r2SCAN run on amorphous In-Ga-Zn oxide (In:Ga:Zn = 4:1:1), O atom (bonded to 2 In, 1 Ga and 1 Zn at 1.98 to 2.25 Å), defect-free, quenched sample 5 (remark: such values missed their lab check; a learned potential made the glass; the sign means little, as η is near 1) finished: C_Q (e²qQ/h) of ¹⁷O = -2.46 MHz, quadrupole asymmetry parameter η = 0.92
a mean-field microkinetic model on r²SCAN+rVV10//rev-vdW-DF2 (worse than guessing on published processes) run on thermal ALD of Ni2Si on Ni-terminated δ-Ni2Si(100) (axes b < a < c) from Ni(CH2CHCH2)Cp, then SiH4, doses: 10 Pa for 2 s then 100 Pa for 10 s, with 5 s purges (remark: this model missed its lab check; growth from the precursor alone may be false; the precursor already loosens a ligand as it lands; the model has no sink for the precursor's carbon, so any that stays limits growth; saturation is unsure, as dense layers rebuild the surface; no growth of Ni2Si; that may be false, as this functional puts deposition too far uphill; a gap in growth may be false, as a full layer can jam in the model) finished: net growth per cycle (GPC) of Ni at 100 °C = 0.00 atoms/nm², net growth per cycle (GPC) of Si at 100 °C = 0.00 atoms/nm²
DD-r²SCAN run on diamond cubic Si in Fd-3m, complex of a substitutional Bi impurity and interstitial Si, lowest formation energy configuration for each q finished: relaxation volume ΔV_rel of the 0 charge state = 27.2 Å^3, biaxial strain coefficient of the defect formation energy ((001) plane, tensile positive), lowest value over all orientations, charge state 0 = -327 meV/%, maximum dE_f/dε over defect orientations for biaxial tensile strain in the (001) plane, charge state 0 = 17 meV/%, rate of change of the formation energy with uniaxial-stress tensile strain along [110], q = 0, lowest value over orientations = -197 meV/%, rate of change of the formation energy with uniaxial-stress tensile strain along [110], q = 0, highest value over orientations = 9 meV/%
HSE06 run on interstitial hydrogen near the interface between GeO2 and Ge(111), 2.2 Å inside a-GeO2 from interface 1, O coordination number 1 (q = +1) and 1 (q = -1) (remark: one site in one model; one charge is only metastable; the H stays a proton, with its electrons on the stack's own atoms; this method missed its lab check) finished: defect level for the vertical transition from charge 0 to +1, measured from the germanium valence band edge = 0.16 eV, reorganisation energy released in charge state +1 after vertical charge transition from 0 = 0.62 eV, ΔQ (+1/0) = 11.4 amu^½ Å
HSE06 on r²SCAN geometries run on amorphous InGaZnO_x (In/Ga/Zn molar ratio 5/1/3), O atom (bonded to 1 In and 2 Ga; 3.53 Å from the defect) at interstitial H (charge +1; as a hydroxyl; nearest metals In at 2.6 Å, In at 2.6 Å, In at 2.7 Å, In at 2.7 Å and In at 2.8 Å) (remark: such values missed their lab check; a learned potential made the glass) finished: C_Q (e²qQ/h) of ¹⁷O = -4.49 MHz
HSE06 run on S on As's site with added H near the interface of Al2O3 on As-terminated In0.5Ga0.5As(001), distance from interface 1 4.0 Å, within In0.5Ga0.5As, upper (001) face ending in As and adjoining Al2O3 (remark: one site in one model; one charge is only metastable; this method missed its lab check) finished: +1/0 trap level above the In0.5Ga0.5As valence band edge = -0.36 eV
r2SCAN run on HfO4Zr in Pc, Sr substitutional on Hf, polar orthorhombic phase, Hf and Zr in alternate (001) planes, charge 0, atom: O with 1 O at 1.49 Å, 1 Hf at 2.13 Å, 1 Zr at 2.19 Å and 1 Sr at 2.61 Å, 2.6 Å from the defect finished: ground-state partial charge on oxygen from Bader analysis = -0.74 e, Δq_Bader(O) relative to the pristine bulk = 0.58 e
PBEsol run on single In adatom at a square-microfacet (A-type) step on the Pt(111) surface finished: ΔE(terrace → step foot) = -0.825 eV
r²SCAN+rVV10 run on hydroxylated m-HfO2(-111) with 2.3 terminal and 2.3 bridging OH per nm², reaction O-H* + GeI4 → O-GeI3* + HI (first ligand exchange), cell area 1.31 nm² (remark: this method missed its lab check on barriers; the saddle may be that of another motion) finished: activation energy (from an intermediate) = 0.37 eV, TS energy relative to isolated reactants = -0.71 eV, ΔE‡_rev (from an intermediate) = 0.48 eV, overall energy barrier including desorption (largest rise from any state to a subsequent one) = 0.84 eV
HSE06 on r²SCAN+rVV10 geometries run on heavily Br-doped γ-InSe (R3m), [Br] = 5.3×10²⁰ cm⁻³ (3.12% of Se sites), layered bulk crystal, neutral dopants repeated periodically, site touching 3 In in the upper half of its layer along z, lattice constants of the undoped crystal (r2SCAN+rVV10), site symmetry 3m, SOC excluded (remark: not checked against measurements) finished: calculated EC − EV of the undoped host = 1.118 eV
PBEsol on HSE06 geometries run on wurtzite GaN in P63mc, Ag substitutional on Ga, charge +1, spin 3/2, about C3v symmetry, nucleus: Ag with 4 N at 2.14 Å, part of the defect and with the most spin (remark: transition-metal guests' couplings missed their lab check; the orbital term is left out, and may be large) finished: anisotropic ¹⁰⁷Ag hyperfine constant b (A∥ = a + 2b) = -0.41 MHz
r²SCAN+rVV10 run on unsupported (001) nanosheet comprising 6 cationic layers of m-HfO2 (P21/c), p(2×1), clean surfaces, 1 substitutional La at Hf sites with 1 F at O sites per 53 Å² cell, dopants in the second cation layer from the surface (remark: not checked against measurements; includes a lasting rearrangement of the host) finished: ΔE_sol for host + hexagonal La2O3 + HF → La-doped host + monoclinic HfO2 + H2O = -0.398 eV per La, change in vacuum-level discontinuity on dopant incorporation (surface near the dopants minus remote surface) = 0.23 eV